Simulation summary

When Ga2In2P3Sb [Amm2, #38] (uniaxial [100] strain of -1.6%) is calculated with PBE+D4, the total energy per atom referenced to zero strain is 1.934 meV per atom and the uniaxial stress (tension positive) is -1.526 GPa.
We ran PBEsol on a 2D slab of SnZrHf2Se8 (biaxial in-plane strain ε = +0.5%) and found that its total energy per atom referenced to zero strain is 0.445 meV per atom and its mean normal membrane stress (tension positive) is 0.386 N/m.
We ran Stillinger-Weber (force field) on a 2D slab of WSSe (biaxial in-plane strain ε = -2%) and found that its total energy per atom referenced to zero strain is 11.79 meV per atom and its mean normal membrane stress (tension positive) is -3.304 N/m.
We ran LDA on InAlPSb [Pmm2] (-1% uniaxial strain along [001]) and found that its total energy per atom referenced to zero strain is 0.476 meV per atom and its uniaxial stress (tension positive) is -0.571 GPa.
We ran PBE on Pb2GeS3 [P-3m1, #164] (under biaxial strain of +1.2% in the (0001) plane) and found that its total energy per atom referenced to zero strain is 1.876 meV per atom and its mean in-plane stress σ∥ (positive = tensile) is 1.021 GPa.
When SnSi7 [P-43m] (-0.5% biaxial strain in the (001) plane) is calculated with AM05, the total energy per atom referenced to zero strain is 0.529 meV per atom and the mean in-plane stress σ∥ (positive = tensile) is -0.742 GPa.
When AlB3N4 [Pm, #6] (+2% [100] uniaxial strain, lateral dimensions fixed) is calculated with GFN1-xTB (tight binding), the total energy per atom referenced to zero strain is 4.701 meV per atom and the uniaxial stress (tension positive) is 9.173 GPa.
We ran CHGNet 0.3.0 (machine-learned potential) on WTa [Cmmm, #65] (under biaxial strain of -3.6% in the (100) plane) and found that its total energy per atom referenced to zero strain is 22.82 meV per atom and its mean in-plane stress σ∥ (positive = tensile) is -5.130 GPa.
When SnSi7C8 [P3m1, #156] (under biaxial strain of +2.4% in the (0001) plane) is calculated with PET-MAD-S 1.6 (machine-learned potential), the total energy per atom referenced to zero strain is 19.80 meV per atom and the mean in-plane stress σ∥ (positive = tensile) is 11.55 GPa.
We ran PBEsol on a sheet of BiSbS3 (+2.4% biaxial strain in its plane) and found that its total energy per atom referenced to zero strain is 8.769 meV per atom and its mean normal membrane stress (tension positive) is 2.164 N/m.
When AlGa2As2Sb [I-4m2, #119] (under biaxial strain of +1% in the (001) plane) is calculated with PBEsol, the total energy per atom referenced to zero strain is 1.492 meV per atom and the mean in-plane stress σ∥ (positive = tensile) is 0.969 GPa.
We ran CHGNet 0.3.0 (machine-learned potential) on cuprite cuprous oxide (+2.4% (001) biaxial strain, out-of-plane dimension fixed) and found that its total energy per atom referenced to zero strain is 11.46 meV per atom and its mean in-plane stress σ∥ (positive = tensile) is 4.773 GPa.
When Mg2OsH6 [Fm-3m] (+2% biaxial strain in the (111) plane, other dimensions held) is calculated with PW91, the total energy per atom referenced to zero strain is 3.020 meV per atom and the mean in-plane stress σ∥ (positive = tensile) is 3.515 GPa.
We ran PBEsol on ScInGaN3 [Cm] (+0.8% biaxial strain in the (100) plane) and found that its total energy per atom referenced to zero strain is 1.174 meV per atom and its mean in-plane stress σ∥ (positive = tensile) is 1.978 GPa.
We ran MS2 on wurtzite aluminum arsenide [P63mc, #186] (under biaxial strain of -3% in the (10-10) plane) and found that its total energy per atom referenced to zero strain is 21.48 meV per atom and its mean in-plane stress σ∥ (positive = tensile) is -5.028 GPa.
When GaFe2P [P21, #4] (under biaxial strain of +1.5% in the (001) plane) is calculated with PET-OMat-S (machine-learned potential), the total energy per atom referenced to zero strain is 3.701 meV per atom and the mean in-plane stress σ∥ (positive = tensile) is 3.206 GPa.
We ran PET-MAD-S 1.6 (machine-learned potential) on GaInCu2O4 [P-3m1, #164] (under biaxial strain of -2% in the (10-10) plane) and found that its total energy per atom referenced to zero strain is 10.05 meV per atom and its mean in-plane stress σ∥ (positive = tensile) is -6.639 GPa.
When Cd4MnS5 [R3m] (-3% biaxial strain in the (0001) plane, other dimensions held) is calculated with PET-OMat-S (machine-learned potential), the total energy per atom referenced to zero strain is 18.77 meV per atom and the mean in-plane stress σ∥ (positive = tensile) is -4.210 GPa.
We ran PBEsol on SnIn3Ag3Sb [Pmm2, #25] (uniaxial [010] strain of +2.4%) (remark: doubtful) and found that its total energy per atom referenced to zero strain is 2.834 meV per atom.
When LiAg5F6 [P-3m1, #164] (under biaxial strain of -1% in the (0001) plane) is calculated with PET-MAD-S 1.6 (machine-learned potential), the total energy per atom referenced to zero strain is 0.504 meV per atom and the mean in-plane stress σ∥ (positive = tensile) is -0.622 GPa.
We ran PET-OMAD-S (machine-learned potential) on monoclinic barium bismuthate [C2/m, #12] (under biaxial strain of +3% in the (100) plane) and found that its total energy per atom referenced to zero strain is 19.90 meV per atom and its mean in-plane stress σ∥ (positive = tensile) is 6.208 GPa.
We ran LDA on AlGaPSb [Pmm2, #25] (under biaxial strain of +2% in the (010) plane) and found that its total energy per atom referenced to zero strain is 8.355 meV per atom and its mean in-plane stress σ∥ (positive = tensile) is 2.769 GPa.
We ran r2SCAN on PbSrGe2O6 [P4/mmm, #123] (uniaxial [001] strain of +0.75%) and found that its total energy per atom referenced to zero strain is 0.452 meV per atom and its uniaxial stress (tension positive) is 1.900 GPa.
We ran PET-OMat-S (machine-learned potential) on C11b NbSi2 [I4/mmm] (+1% biaxial strain in the (001) plane, other dimensions held) and found that its total energy per atom referenced to zero strain is 3.391 meV per atom and its mean in-plane stress σ∥ (positive = tensile) is 3.573 GPa.